First-principles data

a single Nb adatom on Pt(111) by RPBE (remark: the same calculation in r2SCAN+rVV10 missed its lab check on barriers) => lowest hopping diffusion barrier 0.246 eV